Computed values

[r2SCAN] amorphous InGaZnO₄ with a low mass density of 4.75 g cm⁻³, O atom (neighbours Zn at 1.82 Å (which has 3 O), In at 2.10 Å (5 O), In at 2.23 Å (5 O); 3.91 Å from the defect) at an O vacancy (charge 0; the missing O was bonded to 3 In and 1 Ga; nearest metals In at 2.0 Å, Ga at 2.0 Å, In at 2.2 Å, In at 2.5 Å and Zn at 3.5 Å) (remark: not checked against measurements; a learned potential made the glass; with the core hole its sign may differ): initial-state chemical shift of the O 1s binding energy from its mean in the defect-free film = -0.66 eV, initial-state O 1s core-level binding energy shift relative to the same atom in the defect-free structure = -0.31 eV
[r2SCAN] amorphous In-Ga-Zn oxide (In:Ga:Zn = 4:1:1), O atom (bonded to 1 In and 2 Ga; 3.12 Å from the defect) at interstitial H (charge +1; as a hydroxyl; nearest metals Ga at 2.5 Å, In at 2.5 Å, In at 2.5 Å, Zn at 2.7 Å and In at 3.3 Å) (remark: not checked against measurements; a learned potential made the glass; without the cell's charged background, about 0.2 eV higher per unit of positive charge; with the core hole its sign may differ): initial-state chemical shift of the O 1s binding energy from its mean in the defect-free film = -0.29 eV, initial-state O 1s core-level binding energy shift relative to the same atom in the defect-free structure = 0.04 eV
[r2SCAN] amorphous In-Zn oxide (In:Zn = 1:5), O atom (bonded to 4 Zn; 2.71 Å from the defect) at interstitial H (charge +1; as a hydroxyl; nearest metals Zn at 2.4 Å, Zn at 2.5 Å, Zn at 2.5 Å, Zn at 2.6 Å and Zn at 2.7 Å) (remark: not checked against measurements; a learned potential made the glass; includes a lasting rearrangement of the glass; without the cell's charged background, about 0.2 eV higher per unit of positive charge; with the core hole its sign may differ): initial-state chemical shift of the O 1s binding energy from its mean in the defect-free film = 0.34 eV, initial-state O 1s core-level binding energy shift relative to the same atom in the defect-free structure = 0.11 eV
[r2SCAN] amorphous Ga-Zn mixed oxide with a molar Ga-to-Zn ratio of 1:5, O atom (bonded to 3 Zn; 3.08 Å from the defect) at interstitial H (charge -1; as H on metal; nearest metals Zn at 1.6 Å, Zn at 1.8 Å, Zn at 1.9 Å, Zn at 3.3 Å and Zn at 3.4 Å) (remark: not checked against measurements; a learned potential made the glass; usually not the lowest form at this charge; without the cell's charged background, about 0.2 eV higher per unit of positive charge; with the core hole its sign may differ): initial-state chemical shift of the O 1s binding energy from its mean in the defect-free film = -0.69 eV, initial-state O 1s core-level binding energy shift relative to the same atom in the defect-free structure = -0.18 eV
[r2SCAN] amorphous 2:2:1 indium-gallium-zinc oxide, O atom (bonded to 1 In, 1 Ga and 1 Zn; 2.87 Å from the defect) at interstitial H (charge -1; as H on metal; nearest metals In at 1.7 Å, Ga at 2.5 Å, Ga at 2.6 Å, Zn at 3.2 Å and Ga at 3.3 Å) (remark: not checked against measurements; a learned potential made the glass; usually not the lowest form at this charge; includes a lasting rearrangement of the glass; without the cell's charged background, about 0.2 eV higher per unit of positive charge; with the core hole its sign may differ): initial-state chemical shift of the O 1s binding energy from its mean in the defect-free film = -0.49 eV, initial-state O 1s core-level binding energy shift relative to the same atom in the defect-free structure = -0.01 eV
[r2SCAN] amorphous 4:2:3 indium-gallium-zinc oxide, O atom (bonded to 1 In and 2 Ga; 3.39 Å from the defect) at an O vacancy holding one H (charge +1; as H on metal; the missing O was bonded to 2 In and 2 Ga; nearest metals Ga at 1.8 Å, Ga at 2.1 Å, In at 2.5 Å, In at 2.5 Å and Zn at 3.2 Å) (remark: not checked against measurements; a learned potential made the glass; without the cell's charged background, about 0.2 eV higher per unit of positive charge; with the core hole its sign may differ): initial-state chemical shift of the O 1s binding energy from its mean in the defect-free film = 0.53 eV, initial-state O 1s core-level binding energy shift relative to the same atom in the defect-free structure = 0.04 eV
[r2SCAN] amorphous 1:3:6 indium-gallium-zinc oxide, O atom (bonded to 1 Ga and 3 Zn; 3.54 Å from the defect) at an O vacancy holding two H (charge +2; as one H on metal and a hydroxyl; the missing O was bonded to 1 In, 1 Ga and 2 Zn; nearest metals Ga at 1.9 Å, Zn at 2.0 Å, Zn at 2.2 Å, In at 3.1 Å and Ga at 3.5 Å) (remark: not checked against measurements; a learned potential made the glass; without the cell's charged background, about 0.2 eV higher per unit of positive charge; with the core hole its sign may differ): initial-state chemical shift of the O 1s binding energy from its mean in the defect-free film = 0.29 eV, initial-state O 1s core-level binding energy shift relative to the same atom in the defect-free structure = 0.15 eV
[r2SCAN] amorphous form of In₂O₃, O atom (bonded to 3 In; to 4 In without the defect; 3.29 Å from the defect) at an O vacancy (charge +2; the missing O was bonded to 3 In; nearest metals In at 2.1 Å, In at 2.5 Å, In at 3.3 Å, In at 3.4 Å and In at 3.5 Å) (remark: not checked against measurements; a learned potential made the glass; includes a lasting rearrangement of the glass; without the cell's charged background, about 0.2 eV higher per unit of positive charge; with the core hole its sign may differ): initial-state chemical shift of the O 1s binding energy from its mean in the defect-free film = 0.00 eV, initial-state O 1s core-level binding energy shift relative to the same atom in the defect-free structure = -0.10 eV
[r2SCAN] amorphous 5:1:3 indium-gallium-zinc oxide, O atom (bonded to 1 In, 1 Ga and 2 Zn; 3.82 Å from the defect) at interstitial H (charge -1; as H on metal; nearest metals In at 1.8 Å, Zn at 1.9 Å, In at 2.7 Å, Zn at 2.8 Å and Zn at 3.6 Å) (remark: not checked against measurements; a learned potential made the glass; usually not the lowest form at this charge; without the cell's charged background, about 0.2 eV higher per unit of positive charge; with the core hole its sign may differ): initial-state chemical shift of the O 1s binding energy from its mean in the defect-free film = -0.16 eV, initial-state O 1s core-level binding energy shift relative to the same atom in the defect-free structure = -0.07 eV